La2Ni2Zn15 (R-3m) was studied in DFT (r2SCAN), where its EFG V_zz (La) equals -1.95 ×10²¹ V/m², its (V_xx − V_yy)/V_zz at the La site equals 0.00, its unsigned quadrupole coupling constant (QCC) of La equals 9.71 MHz, its highest nuclear quadrupole resonance frequency of lanthanum equals 2.08 MHz, its EFG V_zz (Ni) equals -1.58 ×10²¹ V/m² and its (V_xx − V_yy)/V_zz at the Ni site equals 0.00.

Within r2SCAN+rVV10 shifted to the HSE06 gap, Sn(BF4)F (No. 9) is found to have an index of refraction for b-polarized light (589 nm) of 1.59, a refractive index at 589 nm for light polarized almost perpendicular to the bc plane of 1.59 and a RI at 589 nm (6° from the c axis) of 1.62.